compound & system & method & shortest bond length from Ir to ammonia [Å] & longest bond length from Ir to ammonia [Å] & Ir–OH2 bond length [Å] \\
\hline
aqueous [Ir(NH3)4(H2O)2]⁴⁺ & octahedral, doublet & B3LYP-D4/C-PCM with no outer waters & 2.048 & 2.107 & 2.016 \\